Simulation summary

Formula, System, Theory, Remark, Quadrupole coupling C_Q of ⁷¹Ga [MHz]
a-InGaZnO4 (cooling rate 270 K/ps), "Ga atom (bonded to 5 O; 3.38 Å from the defect) at interstitial H (charge -1; as H on metal; nearest metals Ga at 1.7 Å, In at 2.0 Å, In at 2.7 Å, Ga at 3.1 Å and Ga at 3.1 Å)", HSE06 on r²SCAN geometries, such values missed their lab check; a learned potential made the glass; usually not the lowest form at this charge, 17.1
amorphous In-Ga-Zn oxide (In:Ga:Zn = 1:3:6), "Ga atom (bonded to 5 O at 1.89 to 2.05 Å), defect-free, quenched sample 1", LAK on r²SCAN geometries, such values missed their lab check; a learned potential made the glass, 8.7